When the gas-phase ion-pair formation e⁻ + Ru(allyl)2(CO)2 → Ru(allyl)2(CO)⁻ + CO⁺ + e⁻ is calculated with r2SCAN-D4//ωB97X-D3(BJ) (remark: not checked against measurements), the thermochemical threshold energy at 0 K is 14.68 eV. When the gas-phase ion-pair formation e⁻ + MeCpH → C6H7⁺ (SMILES [CH2]C1=CC=CC1) + H⁻ + e⁻ (parent molecule: 1-methylcyclopentadiene) is calculated with CCSD(T)//ωB97X-D3(BJ) (remark: not checked against measurements), the thermochemical threshold energy at 0 K is 9.76 eV.